Calculated properties

[r2SCAN] Mg8In2Sb in C2/m: quadrupole coupling size (Sb) = 50.0 MHz, highest NQR line (Sb) = 14.6 MHz
[r2SCAN] VNiGa in I4mm: quadrupole coupling size (Ni) = 2.61 MHz, highest NQR line (Ni) = 1.31 MHz, field gradient Vzz (Ga) = -3.87 ×10²¹ V/m², field gradient's asymmetry (Ga) = 0.11, quadrupole coupling size (Ga) = 16.0 MHz, highest NQR line (Ga) = 8.01 MHz
[r2SCAN] Zr2Ta3Fe in R-3m: quadrupole coupling size (Ta) = 559 MHz, highest NQR line (Ta) = 109 MHz, field gradient Vzz (Fe) = -1.69 ×10²¹ V/m², field gradient's asymmetry (Fe) = 0.00
[r2SCAN] CsAlP2O7 in P21/c: quadrupole coupling size (Al) = 2.60 MHz, highest NQR line (Al) = 0.769 MHz